Calculated properties

| compound | symmetry | system | functional | remark | electronic DOS in a window of about ±0.2 eV centered on the Fermi energy [states/eV per atom] |
|---|---|---|---|---|---|
| BaCu2Si | P63/mmc, #194 | (10-10)-oriented surface, d_slab = 7.2 Å | GGA-PBEsol | doubtful | 0.308 |
| Hf2Mo3Si4 | P21/c, #14 | (010)-oriented surface, d_slab = 6.7 Å | GGA-PBEsol | - | 0.560 |